Calculated properties

Ni4Si (I4/m)
functional: r2SCAN
density: 8.39 g/cm³
energy above competing phases: 58 meV/atom
cohesive energy: 4.93 eV/atom
states at Fermi level: 0.88 per eV per atom

GeSb2Se4 (R3m)
functional: r2SCAN+rVV10
density: 5.77 g/cm³
energy above competing phases: 45 meV/atom
cohesive energy: 3.14 eV/atom

Fe2WO6 (P42/mnm)
functional: r2SCAN+U
density: 6.73 g/cm³
energy above competing phases: 13 meV/atom

Cu2CoSnS4 (I-42m)
functional: r2SCAN
density: 4.63 g/cm³
energy above competing phases: -8 meV/atom
observed: density 4.56 g/cm³ (tetragonal, calculated from lattice parameters, X-ray)

TlPbPS4 (Pnma)
functional: r2SCAN+rVV10
density: 5.42 g/cm³
energy above competing phases: -24 meV/atom
cohesive energy: 3.58 eV/atom
observed: density 5.405 g/cm³ (orthorhombic, X-ray density)

Ca2CoO3 (Immm)
functional: r2SCAN+rVV10
density: 4.29 g/cm³
energy above competing phases: 62 meV/atom
cohesive energy: 5.52 eV/atom

Ni5Ge (Cmmm)
functional: r2SCAN
density: 9.31 g/cm³
energy above competing phases: 35 meV/atom
cohesive energy: 4.65 eV/atom
states at Fermi level: 0.83 per eV per atom

La7Pd3 (P63mc)
functional: r2SCAN
density: 6.95 g/cm³
energy above competing phases: -16 meV/atom
cohesive energy: 4.52 eV/atom
states at Fermi level: 1.05 per eV per atom

Al2(CN2)3 (R-3c)
functional: r2SCAN
density: 2.47 g/cm³
energy above competing phases: 70 meV/atom
cohesive energy: 5.87 eV/atom

ZnIn4P4S (R3m)
functional: r2SCAN+rVV10
density: 4.63 g/cm³
energy above competing phases: 38 meV/atom
cohesive energy: 3.39 eV/atom

ordered AgIn0.5Ga0.5O2 (P-3m1)
functional: r2SCAN
density: 7.22 g/cm³
energy above competing phases: 47 meV/atom
cohesive energy: 4.06 eV/atom

Ti2AlN (Cmcm), no spin
functional: r2SCAN
density: 4.42 g/cm³
cohesive energy: 5.64 eV/atom
states at Fermi level: 0.617 per eV per atom
observed: Ti2AlN (P63/mmc): density 4.3 g/cm³

MnTeO3 (Pnma)
functional: r2SCAN+U
density: 5.83 g/cm³
energy above competing phases: 38 meV/atom

tetragonal PbTiO3 (P4mm)
functional: r2SCAN
density: 7.60 g/cm³
energy above competing phases: -27 meV/atom
cohesive energy: 5.75 eV/atom
observed: density 7.94 g/cm³ (tetragonal, calculated from crystal structure)

HoTe (Pm-3m)
functional: r2SCAN+rVV10
density: 9.28 g/cm³
states at Fermi level: 0.365 per eV per atom

La2Pd6Sb (R-3m)
functional: r2SCAN
density: 9.49 g/cm³
energy above competing phases: 29 meV/atom
cohesive energy: 4.73 eV/atom
states at Fermi level: 0.59 per eV per atom